Calculated properties

We ran hybrid DFT (HSE06) on ordered K<sub>0.5</sub>Na<sub>0.5</sub>InI<sub>1.5</sub>Br<sub>0.5</sub> (space group Pm) and found that its highest zone-centre vibration of the computed cell is 128.4 cm⁻¹ and its energy of mixing from KNaIn2I4 and KNaIn2Br4 in the P2/m structure is 5.694 meV/atom.
We ran DFT (LDA) on ordered Cd<sub>0.25</sub>Hg<sub>0.75</sub>Te (space group I-42m) and found that its highest zone-centre vibration of the computed cell is 158.1 cm⁻¹.
When LaLuNb2O8 (space group I-4) is calculated with MACE-MPA-0 (machine-learned potential), the highest zone-centre vibration of the computed cell is 776.5 cm⁻¹.
We ran DFT (r2SCAN) on beryllium telluride (space group F-43m) and found that its highest zone-centre vibration of the computed cell is 537.2 cm⁻¹.
We ran r²SCAN+D3(BJ) on LiH<sub>3</sub>S<sub>2</sub> (space group C2/m) and found that its highest zone-centre vibration of the computed cell is 2661 cm⁻¹.
We ran DFT (r2SCAN) on ordered Cd<sub>0.75</sub>Hg<sub>0.25</sub>Te (space group Amm2) and found that its highest zone-centre vibration of the computed cell is 151.3 cm⁻¹ and its energy of mixing from CdTe and HgTe in the P42/mnm structure is 3.423 meV/atom.
We ran PET-MAD-S 1.6 (machine-learned potential) on PdPtAg<sub>2</sub> (space group F222) and found that its highest zone-centre vibration of the computed cell is 195.0 cm⁻¹ and its energy of mixing from PdAg and PtAg in the I41/amd structure is -6.612 meV/atom.
When ordered K<sub>0.25</sub>Rb<sub>0.75</sub>MgBi (space group I4mm) is calculated with hybrid DFT (HSE06), the highest zone-centre vibration of the computed cell is 247.2 cm⁻¹ and the energy of mixing from RbMgBi and KMgBi in the P4/nmm structure is 1.269 meV/atom.
We ran rVV10 on LiH<sub>3</sub>SO (space group C2/m) and found that its highest zone-centre vibration of the computed cell is 3641 cm⁻¹.
We ran hybrid DFT (HSE06) on Ba2Ga4Te5Se3 (space group Pm) and found that its highest zone-centre vibration of the computed cell is 264.2 cm⁻¹ and its energy of mixing from BaGa2Te4 and BaGa2Se4 in the Cccm structure is 12.70 meV/atom.
When CdAl2S4 (space group I4/m) is calculated with PET-OMat-S (machine-learned potential), the highest zone-centre vibration of the computed cell is 473.7 cm⁻¹.
We ran SevenNet-l3i5 (machine-learned potential) on Li<sub>2</sub>MnSnSe<sub>4</sub> (space group I-4) (biaxial ε<sub>∥</sub> = +1.5%, (001) plane) and found that its highest zone-centre vibration of the computed cell is 309.9 cm⁻¹, its energy relative to the unstrained cell is 1.117 meV/atom and its mean in-plane stress, positive in tension is 0.451 GPa.
When As<sub>2</sub>SeSBr<sub>2</sub> (space group Pm) is calculated with r²SCAN+D3(BJ), the highest zone-centre vibration of the computed cell is 326.9 cm⁻¹ and the energy of mixing from AsSeBr and AsSBr in the P21/m structure is 2.579 meV/atom.
We ran rVV10 on Nb<sub>3</sub>VS<sub>10</sub> (space group Pm) and found that its highest zone-centre vibration of the computed cell is 510.0 cm⁻¹.
We ran PET-OMAD-S (machine-learned potential) on Ta<sub>3</sub>Ga<sub>3</sub>B (space group Imm2) and found that its highest zone-centre vibration of the computed cell is 644.5 cm⁻¹.
We ran vdW-DF3-opt1 on Sr<sub>4</sub>Bi<sub>2</sub>O (space group I4/mmm) and found that its highest zone-centre vibration of the computed cell is 287.5 cm⁻¹.
When K<sub>2</sub>Ba<sub>2</sub>GaBO<sub>6</sub> (space group Cm) is calculated with DFT (r2SCAN), the highest zone-centre vibration of the computed cell is 1212 cm⁻¹.
When ordered Sn<sub>0.5</sub>Ge<sub>0.5</sub>O<sub>2</sub> (space group P2<sub>1</sub>/c) is calculated with DFT (LDA), the highest zone-centre vibration of the computed cell is 712.9 cm⁻¹ and the energy of mixing from SnO2 and GeO2 in the Pa-3 structure is 0.212 meV/atom.
When Nb2VCu2 (space group Fmmm) is calculated with PET-OMAD-S (machine-learned potential), the highest zone-centre vibration of the computed cell is 281.3 cm⁻¹.
When rutile-type zirconia is calculated with DFT (r2SCAN), the highest zone-centre vibration of the computed cell is 777.8 cm⁻¹.
When MgCd3In2Bi2 (space group Fmmm) is calculated with SevenNet-0 (machine-learned potential) (remark: doubtful: it relaxed to a cell whose proportions differ from the given one's by over 8%), the highest zone-centre vibration of the computed cell is 134.8 cm⁻¹.
We ran PET-MAD-S 1.6 (machine-learned potential) on Au<sub>2</sub>B (space group Pnnm) (remark: doubtful: it relaxed to a cell whose proportions differ from the given one's by over 8%) and found that its highest zone-centre vibration of the computed cell is 492.6 cm⁻¹.
When CuAlSeTe (space group I2<sub>1</sub>2<sub>1</sub>2<sub>1</sub>) is calculated with DFT (r2SCAN), the highest zone-centre vibration of the computed cell is 339.4 cm⁻¹.
We ran hybrid DFT (HSE06) on Sr4CdHgAs4 (space group Cm) and found that its highest zone-centre vibration of the computed cell is 179.5 cm⁻¹ and its energy of mixing from Sr2CdAs2 and Sr2HgAs2 in the Cmc21 structure is 0.081 meV/atom.